Computed values

Task: estimate the r2SCAN+rVV10 result for Ruddlesden–Popper Sn2Ba3O7.
Answer: equilibrium crystal shape (ECS) elongation 1, ECS flatness 1.684, percentage of total facet area from the dominant form in the equilibrium morphology 47 %, average surface energy of the equilibrium crystal shape 1.03 J m⁻², energy of formation of a 5 nm nanocrystal -2.502 eV per atom and sphericity (Wulff construction) 0.84

Q: What does DFT-r2SCAN give for orthorhombic LaYO3 in Pnma?
A: The equilibrium crystal shape (ECS) elongation is 1.03, the ECS flatness is 1.06, the average surface energy of the equilibrium crystal shape is 1.163 J m⁻², the energy of formation of a 5 nm nanocrystal is -3.619 eV per atom and the sphericity (Wulff construction) is 0.93.

Task: estimate the r2SCAN+rVV10 result for Hf4TiN4 in I4/m.
Answer: equilibrium crystal shape (ECS) elongation 1, ECS flatness 1.051, percentage of total facet area from the dominant form in the equilibrium morphology 53 %, average surface energy of the equilibrium crystal shape 2.10 J m⁻², energy of formation of a 5 nm nanocrystal -1.562 eV per atom and sphericity (Wulff construction) 0.86

Task: estimate the r2SCAN+rVV10 result for LiMgN in Pnma.
Answer: equilibrium crystal shape (ECS) elongation 1.081, ECS flatness 1.05, percentage of total facet area from the dominant form in the equilibrium morphology 49 %, average surface energy of the equilibrium crystal shape 1.12 J m⁻², energy of formation of a 5 nm nanocrystal -0.710 eV per atom and sphericity (Wulff construction) 0.86

Task: estimate the DFT-r2SCAN result for LiTl2As in R3m.
Answer: equilibrium crystal shape (ECS) elongation 1, ECS flatness 3.07, percentage of total facet area from the dominant form in the equilibrium morphology 61 %, average surface energy of the equilibrium crystal shape 0.209 J m⁻² and energy of formation of a 5 nm nanocrystal -0.223 eV per atom

Task: estimate the r2SCAN+rVV10 result for ReNb2Ta3 in #65.
Answer: equilibrium crystal shape (ECS) elongation 1.01, ECS flatness 1.01, average surface energy of the equilibrium crystal shape 3.05 J m⁻², energy of formation of a 5 nm nanocrystal 0.232 eV per atom and sphericity (Wulff construction) 0.95

Task: estimate the r2SCAN+rVV10 result for Cu6MnWSe8 in P-4m2.
Answer: equilibrium crystal shape (ECS) elongation 1.1, ECS flatness 1, percentage of total facet area from the dominant form in the equilibrium morphology 41 %, average surface energy of the equilibrium crystal shape 0.56 J m⁻², energy of formation of a 5 nm nanocrystal -0.249 eV per atom and sphericity (Wulff construction) 0.927

Q: What does DFT-r2SCAN give for EuCuH3 in Pm-3m?
A: The equilibrium crystal shape (ECS) elongation is 1, the ECS flatness is 1, the average surface energy of the equilibrium crystal shape is 0.634 J m⁻², the energy of formation of a 5 nm nanocrystal is -0.356 eV per atom and the sphericity (Wulff construction) is 0.95.

Task: estimate the DFT-r2SCAN result for Y4C5 in Pbam.
Answer: equilibrium crystal shape (ECS) elongation 1.15, ECS flatness 1.31, percentage of total facet area from the dominant form in the equilibrium morphology 41 %, average surface energy of the equilibrium crystal shape 1.20 J m⁻², energy of formation of a 5 nm nanocrystal -0.311 eV per atom and sphericity (Wulff construction) 0.90

Q: What does r2SCAN+rVV10 give for Ga2GeS in #122?
A: The equilibrium crystal shape (ECS) elongation is 1.13, the ECS flatness is 1, the percentage of total facet area from the dominant form in the equilibrium morphology is 38 %, the average surface energy of the equilibrium crystal shape is 0.85 J m⁻², the energy of formation of a 5 nm nanocrystal is -0.227 eV per atom and the sphericity (Wulff construction) is 0.95.

Task: estimate the DFT-r2SCAN result for MnP-type PtGe in Pnma.
Answer: equilibrium crystal shape (ECS) elongation 1.03, ECS flatness 1.16, percentage of total facet area from the dominant form in the equilibrium morphology 35 %, average surface energy of the equilibrium crystal shape 1.053 J m⁻², energy of formation of a 5 nm nanocrystal -0.332 eV per atom and sphericity (Wulff construction) 0.93

Q: What does DFT-r2SCAN give for NiYSi in #62?
A: The equilibrium crystal shape (ECS) elongation is 1.3, the ECS flatness is 1.09, the percentage of total facet area from the dominant form in the equilibrium morphology is 46.8 %, the average surface energy of the equilibrium crystal shape is 1.35 J m⁻², the energy of formation of a 5 nm nanocrystal is -0.641 eV per atom and the sphericity (Wulff construction) is 0.91.

Q: What does DFT-r2SCAN give for TlSc3N2 in P63/mmc?
A: The equilibrium crystal shape (ECS) elongation is 1.32, the ECS flatness is 1, the percentage of total facet area from the dominant form in the equilibrium morphology is 32 %, the average surface energy of the equilibrium crystal shape is 1.49 J m⁻², the energy of formation of a 5 nm nanocrystal is -1.408 eV per atom and the sphericity (Wulff construction) is 0.93.

Q: What does r2SCAN+rVV10 give for La6Ir3Ag in P21/m?
A: The equilibrium crystal shape (ECS) elongation is 1.21, the ECS flatness is 1.236, the percentage of total facet area from the dominant form in the equilibrium morphology is 26 %, the average surface energy of the equilibrium crystal shape is 0.87 J m⁻², the energy of formation of a 5 nm nanocrystal is -0.384 eV per atom and the sphericity (Wulff construction) is 0.90.

Q: What does DFT-r2SCAN give for FeMnB2 in #38?
A: The equilibrium crystal shape (ECS) elongation is 1.08, the ECS flatness is 1.02, the percentage of total facet area from the dominant form in the equilibrium morphology is 62 %, the average surface energy of the equilibrium crystal shape is 2.449 J m⁻², the energy of formation of a 5 nm nanocrystal is -0.220 eV per atom and the sphericity (Wulff construction) is 0.91.

Task: estimate the r2SCAN+rVV10 result for TlMgLi2 in #225.
Answer: equilibrium crystal shape (ECS) elongation 1, ECS flatness 1, average surface energy of the equilibrium crystal shape 0.76 J m⁻², energy of formation of a 5 nm nanocrystal -0.109 eV per atom and sphericity (Wulff construction) 0.97

Task: estimate the DFT-r2SCAN result for TaMoN in P4/nmm.
Answer: equilibrium crystal shape (ECS) elongation 1, ECS flatness 1.744, percentage of total facet area from the dominant form in the equilibrium morphology 47 %, average surface energy of the equilibrium crystal shape 2.10 J m⁻², energy of formation of a 5 nm nanocrystal -0.649 eV per atom and sphericity (Wulff construction) 0.82

Task: estimate the r2SCAN+D4 result for Ge2S in #63.
Answer: equilibrium crystal shape (ECS) elongation 1.19, ECS flatness 4.35, percentage of total facet area from the dominant form in the equilibrium morphology 71 %, average surface energy of the equilibrium crystal shape 0.28 J m⁻², energy of formation of a 5 nm nanocrystal -0.047 eV per atom and sphericity (Wulff construction) 0.63

Q: What does r2SCAN+rVV10 give for zinc-blende GaSb?
A: The equilibrium crystal shape (ECS) elongation is 1, the ECS flatness is 1, the average surface energy of the equilibrium crystal shape is 0.715 J m⁻², the energy of formation of a 5 nm nanocrystal is -0.047 eV per atom and the sphericity (Wulff construction) is 0.95.

Q: What does r2SCAN+rVV10 give for La3AlCl3 in Pm-3m?
A: The equilibrium crystal shape (ECS) elongation is 1, the ECS flatness is 1, the average surface energy of the equilibrium crystal shape is 0.623 J m⁻² and the energy of formation of a 5 nm nanocrystal is -1.618 eV per atom.

Task: estimate the r2SCAN+rVV10 result for ZnAg3F6 in #14.
Answer: equilibrium crystal shape (ECS) elongation 1.076, ECS flatness 1.26, percentage of total facet area from the dominant form in the equilibrium morphology 36 %, average surface energy of the equilibrium crystal shape 0.60 J m⁻² and energy of formation of a 5 nm nanocrystal -1.581 eV per atom

Task: estimate the r2SCAN+rVV10 result for GdTaO4 in P2/c.
Answer: equilibrium crystal shape (ECS) elongation 1.37, ECS flatness 1.14, percentage of total facet area from the dominant form in the equilibrium morphology 42 %, average surface energy of the equilibrium crystal shape 1.239 J m⁻², energy of formation of a 5 nm nanocrystal -3.445 eV per atom and sphericity (Wulff construction) 0.89

Task: estimate the DFT-r2SCAN result for MoGe2 in #180.
Answer: equilibrium crystal shape (ECS) elongation 1.05, ECS flatness 1, percentage of total facet area from the dominant form in the equilibrium morphology 47 %, average surface energy of the equilibrium crystal shape 1.313 J m⁻², energy of formation of a 5 nm nanocrystal 0.103 eV per atom and sphericity (Wulff construction) 0.96

Q: What does DFT-r2SCAN give for Hf3SiN in #63?
A: The equilibrium crystal shape (ECS) elongation is 1.18, the ECS flatness is 1.03, the percentage of total facet area from the dominant form in the equilibrium morphology is 52 %, the average surface energy of the equilibrium crystal shape is 2.055 J m⁻², the energy of formation of a 5 nm nanocrystal is -0.978 eV per atom and the sphericity (Wulff construction) is 0.91.